Computed values

With HSE06 on r²SCAN geometries, we obtain for an O atom (bonded to 1 In, 1 Ga and 1 Zn; 3.56 Å from the defect) at an O vacancy (charge 0; the missing O was bonded to 1 Ga and 3 Zn; nearest metals Ga at 1.6 Å, Zn at 1.7 Å, Zn at 2.5 Å, Zn at 2.6 Å and Zn at 3.7 Å) in amorphous InGaZnO4 of low density (5.24 g/cm³) (remark: such values missed their lab check; a learned potential made the glass) a nuclear quadrupole coupling constant C_Q of ¹⁷O of 5.01 MHz.